First-principles data

HSE06 on r2SCAN geometries run on a-In–Ga–Zn–O with cation ratio In:Ga:Zn = 1:4:1, O atom (bonded to 3 Ga; 3.74 Å from the defect) at interstitial H (charge +1; as a hydroxyl; nearest metals Ga at 2.3 Å, Ga at 2.6 Å, In at 2.7 Å, Zn at 3.0 Å and Ga at 3.2 Å) (remark: such values missed their lab check; a learned potential made the glass) finished: ¹⁷O quadrupole coupling C_Q (eQV_zz/h) = 5.95 MHz
harmonic transition-state theory on rev-vdW-DF2 run on surface reaction C2H5_ad → CH3CH_ad + H_ad on Al-terminated Al3Ti(110) in the presence of 10.7 coadsorbed C per nm², 1.4 nm² of surface per periodic cell (remark: this method missed its lab check on clean surfaces' barriers; the surface itself rearranges; the layer rearranges into a lower form than its reference; the layer has a lower arrangement that the search missed; the barrier may be too high, as the path starts above the reactants' lowest state; counts from the reactant's rearranged layer; the top may be too high, as its layer is in a higher form than the reactant's; may include a further rebuilding of the surface) finished: log₁₀ of the forward rate constant kf (s⁻¹) at 200 °C = -6.2, log₁₀ of the forward rate constant kf (s⁻¹) at 300 °C = -3.0, log₁₀ of the forward rate constant kf (s⁻¹) at 400 °C = -0.7